- ZrSSe stacked AbC BaC on a SnS$_2$ layer, its S side down and Se side up (S-Zr-Se), stacking listed bottom to top, anions in uppercase, layers strained to a common in-plane lattice constant: optB86b-vdW (remark: not checked against measurements; sensitive to the choice of valence shells) total energy minus that of the AbC AcB-stacked structure -15.19 meV per unit cell, interlayer distance between facing atomic planes 2.937 Å
- antiparallel bilayer GeI$_2$ with eclipsed interfacial anions (AbC CbA stacking), stacking sequence read from the bottom up, capital letters denote anions: rev-vdW-DF2 (remark: not checked against measurements; sensitive to the choice of valence shells) total energy minus that of the AbC AcB-stacked structure 75.50 meV per unit cell, interlayer distance between facing atomic planes 4.065 Å
- an antiparallel bilayer of CdBr2 midway between AbC AcB and AbC BaC stacking, sites lettered from the bottom, anions in capitals: r2SCAN+rVV10 (remark: not checked against measurements) total energy minus that of the AbC AcB-stacked structure 13.69 meV per unit cell, interlayer distance between facing atomic planes 3.312 Å
- bilayer of BiTeCl (Cl-Bi-Te from the bottom) on BiTeCl (Te-Bi-Cl from the bottom) midway between AbC AcB and AbC BaC stacking, stacking sequence read from the bottom up, capital letters denote anions: LDA (remark: not checked against measurements) total energy minus that of the AbC AcB-stacked structure 24.08 meV per unit cell, interlayer distance between facing atomic planes 2.743 Å
- PtSSe/HfS$_2$ heterobilayer (PtSSe on top, Se-Pt-S from the bottom) with the top layer slid 1/6 of the long cell diagonal from AbC CbA stacking, bottom-up stacking notation with anions in capitals, lattice-matched by strain, the AbC AcB registry lies at 1/3: r2SCAN+rVV10 (remark: not checked against measurements) total energy minus that of the AbC AcB-stacked structure 46.66 meV per unit cell, interlayer distance between facing atomic planes 3.449 Å, Δφ (electrostatic potential in vacuum, above minus below) -646.3 mV